First-principles data

glassy Zr₂Al₂O₇, reaction Zr-O + H2 → Zr-H + H-O of one molecule with one Zr-O bond, one bond selected for low ETS, r = 2.23 Å, CN(attacked Zr) = 7 O, CN(leaving O) = 3 Zr, θ(Zr–O–Zr) = 87° and 146° relative to the bond
functional: r²SCAN+rVV10
remark: not checked against measurements; a learned potential made the glass; other bonds change too; the search is unsure in glasses with a metal
encounter complex energy relative to the infinitely separated molecule and glass: 0.62 eV

Al(100) + 3.1 I/nm² (adsorbed on the bare surface), removal of one surface atom as AlI(g), surface area of 1.27 nm² per cell
functional: rev-vdW-DF2//r²SCAN+rVV10
remark: not checked against measurements; a rebuilt layer, which a real surface needn't reach; an upper bound
energy required for removal at the least strongly held site found, any ligands being taken from the surface: 1.95 eV

the aqueous oxidation of the Si-Sb bond of SiF3-SbH2 (a cluster model of antimony-doped silicon) by HO2⁻, 3 further explicit waters, etchant at 1 mol/L, multistep oxidation
functional: r²SCAN-D4/SMD//B3LYP-D4
remark: this method missed its lab check; no saddle was found, so a constrained structure stands in for it
ΔG of TS1 for Si-O bond formation at 25 °C with respect to the separate reactants: 18.9 kJ mol⁻¹

ordered Mg₀.₁₂₅Zn₀.₈₇₅Se (No. 216), phosphorus substituting for zinc (P_{Zn}), ordered alloy, 24g site, CN = 4 (Se), mean bond 2.46 Å
functional: r²SCAN with HSE06 band edges
remark: a charge may not be stable; the host's gap may be too narrow
(+/2+) level relative to the valence band maximum: 0.38 eV
(+/2+) level's depth below the conduction band minimum: 2.12 eV